Task: estimate the an optimally tuned hybrid (PBE-based, with a spin-orbit correction) result for Rb<sub>3</sub>YCl<sub>6</sub> (Fm-3m, no. 225).
Answer: calculated excess of the least direct gap over the band gap, by the optimally tuned hybrid 0.00 eV

Task: estimate the DFT-r2SCAN result for B2 TmIr (remark: 4f moments left out).
Answer: magnetic moment 0.00 μB/atom

Q: What does DFT-r2SCAN give for potassium pyrocarbonate (P1, no. 1)?
A: The formation energy is -1.74 eV/atom.

Q: What does DFT-PBE give for Y<sub>3</sub>As<sub>2</sub> (P4/mbm, no. 127)?
A: The formation energy is -1.22 eV/atom.

Task: estimate the DFT-PBE result for Fe<sub>2</sub>RhSn (F-43m, no. 216).
Answer: volume 14.5 Å³/atom

Q: What does DFT-r2SCAN give for CrSiP<sub>2</sub>N<sub>6</sub> (C2/c, no. 15)?
A: The volume is 8.9 Å³/atom.

Task: estimate the r²SCANh result for Mg3Sn2P4Po (P1).
Answer: volume 26.8 Å³/atom

As measured, BaTiO3 (tetragonal, P4mm) has a band gap of 3.2 eV (approximate).
Q: What does DFT-HSE06 give for barium titanate (I-43m, no. 217)?
A: The calculated band gap is 3.67 eV.

Task: estimate the r²SCAN+U result for SrMnF<sub>6</sub> (R-3m, no. 166).
Answer: formation energy -3.26 eV/atom

Task: estimate the DFT-r2SCAN result for UFeAl (P-62m, no. 189).
Answer: largest atomic moment 2.13 μB, magnetisation 0.15 T and size of the spin polarisation at Fermi level 42 %

Q: What does DD-r²SCANH with spin-orbit coupling give for Cs<sub>2</sub>HgTa<sub>2</sub>O<sub>7</sub> (Imm2, no. 44)?
A: The excess of the least direct gap over the band gap by DD-r2SCANH is 0.50 eV.

Q: What does r²SCAN+rVV10 give for barium zinc fluoride (Cmcm, no. 63)?
A: The magnetic moment is 0.00 μB/atom.